{"compound": "MgZnCd2O4", "space_group": "Amm2", "method": "HSE06 hybrid DFT", "remark": "doubtful: it includes the strain energy of another functional's geometry", "enthalpy of mixing ΔH_mix from the Amm2 end members MgZn3O4 and MgCd3O4 [meV per atom]": 5.432}